DFT results

Q: What does BEEF-vdW give for a neutral O interstitial in NaN3 [R-3m] (32-atom cell, N-rich) (remark: doubtful: it includes the strain energy of another functional's geometry)?
A: The formation enthalpy is 0.41 eV.

Q: What does PBEsol give for a neutral native Cd interstitial (Cdᵢ) in CdCaBaSb₂ [No. 36] (30-atom cell, from the pure elements)?
A: The formation enthalpy is 0.99 eV.

Q: What does PET-OMat-S (machine-learned potential) give for a neutral Co vacancy (V_{Co}) in Co₄HfY [No. 216] (24-atom cell, from the pure elements)?
A: The formation enthalpy is 1.74 eV.

Task: estimate the rVV10 result for a neutral Se vacancy (site 1 of 6) in W3ReS2Se6 [Pm] (24-atom cell, from the pure elements) (remark: doubtful: the cells may differ in a second way, such as a distortion that only some of them made, so their differences needn't come from the stated change).
Answer: formation enthalpy 2.61 eV

Task: estimate the TM result for a neutral native La interstitial (Laᵢ) in Ir₄La₃P₄ [No. 71] (33-atom cell, from the pure elements) (remark: doubtful: it includes the strain energy of another functional's geometry).
Answer: formation enthalpy 3.94 eV

Q: What does MACE-MPA-0 (machine-learned potential) give for neutral Y on the Zn site (Y_{Zn}) in Ga₂ZnY₃ [No. 164] (36-atom cell, from the pure elements)?
A: The formation enthalpy is 1.39 eV.

Q: What does HSE06 give for a neutral Au-on-Ag antisite in Pd2AuAgSn4 [P2/m] (32-atom cell, from the pure elements) (remark: doubtful: it includes the strain energy of another functional's geometry)?
A: The formation enthalpy is -0.48 eV.

Task: estimate the LAK result for neutral Sn on the Ca site (Sn_{Ca}) (8-fold site) in SnCa₂S₄ [No. 40] (28-atom cell, from the pure elements) (remark: doubtful: it includes the strain energy of another functional's geometry).
Answer: formation enthalpy 4.27 eV

Task: estimate the PBEsol result for neutral Zr on the Hf site (Zr_{Hf}) in Zr₃HfN₂ [No. 164] (36-atom cell, from the pure elements).
Answer: formation enthalpy 0.02 eV

Task: estimate the HSE06 result for a neutral Ca vacancy (next to 3 Au and 4 Pt) in Ca2PtAu [Amm2] (24-atom cell, from the pure elements) (remark: doubtful: it includes the strain energy of another functional's geometry).
Answer: formation enthalpy 2.94 eV

Task: estimate the r²SCAN result for neutral Pt on the Pd site (Pt_{Pd}) (next to 2 Ag, 8 Pd and 2 Pt) in AgPd₆Pt [No. 123] (32-atom cell, from the pure elements).
Answer: formation enthalpy -0.04 eV

Task: estimate the PBEsol result for a neutral Sc vacancy (V_{Sc}) (site 3 of 3) in GaIn₂Sc₃N₆ [No. 38] (24-atom cell, from the pure elements).
Answer: formation enthalpy 9.25 eV

Task: estimate the r²SCAN result for a neutral Cl vacancy (V_{Cl}) in CsClF₂ [No. 58] (32-atom cell, from the pure elements).
Answer: formation enthalpy 2.16 eV

Q: What does PET-OMAD-S (machine-learned potential) give for neutral Au on the La site (Au_{La}) in CuAuLaCa [No. 216] (32-atom cell, from the pure elements)?
A: The formation enthalpy is 1.42 eV.

Task: estimate the HSE06 result for neutral interstitial H (Hᵢ) in Cu₅PtSc₆ [No. 65] (36-atom cell, from the pure elements) (remark: doubtful: it includes the strain energy of another functional's geometry).
Answer: formation enthalpy -0.43 eV

Task: estimate the r²SCAN result for a neutral Te vacancy (V_{Te}) (next to 2 Pb and 4 Sn) in Sn₃Pb₄Te₇ [No. 2] (28-atom cell, from the pure elements) (remark: doubtful: it includes the strain energy of another functional's geometry).
Answer: formation enthalpy 2.18 eV

Task: estimate the BLYP result for a neutral Ir vacancy (V_{Ir}) (8-fold site) in Al₈Cu₃Ni₃Ir₂ [No. 99] (32-atom cell, from the pure elements) (remark: doubtful: it includes the strain energy of another functional's geometry).
Answer: formation enthalpy 1.31 eV

Task: estimate the PET-MAD-S 1.6 (machine-learned potential) result for neutral La on the Ca site (La_{Ca}) in La₂CaSbN [No. 123] (40-atom cell, from the pure elements).
Answer: formation enthalpy 0.08 eV

Task: estimate the PET-MAD-S 1.6 (machine-learned potential) result for a neutral native Pt interstitial (Ptᵢ) in In₄Pt₃ [No. 166] (28-atom cell, In-rich).
Answer: formation enthalpy 1.25 eV

Q: What does LDA give for a neutral Ir vacancy (V_{Ir}) (next to 10 Ir and 2 Ta) in Ir₇Ta [No. 225] (32-atom cell, Ta-rich) (remark: doubtful: it includes the strain energy of another functional's geometry)?
A: The formation enthalpy is 2.92 eV.

Q: What does r²SCAN give for a neutral Ge vacancy (V_{Ge}) in Al₃CuZr₃Ge₂ [No. 189] (27-atom cell, from the pure elements)?
A: The formation enthalpy is 2.95 eV.

Task: estimate the PBEsol result for neutral In on the Ga site (In_{Ga}) (next to 4 N) in Ga₃In₃N₄As₂ [No. 8] (36-atom cell, from the pure elements).
Answer: formation enthalpy -0.07 eV

Q: What does PBEsol give for a neutral Te vacancy (site 3 of 4) in MgHg4SeTe4 [Imm2] (30-atom cell, from the pure elements)?
A: The formation enthalpy is 1.76 eV.

Q: What does PET-OMat-S (machine-learned potential) give for a neutral Ag vacancy (13-fold site) in Pd2Ag7 [P-62m] (27-atom cell, Ag-rich)?
A: The formation enthalpy is 1.12 eV.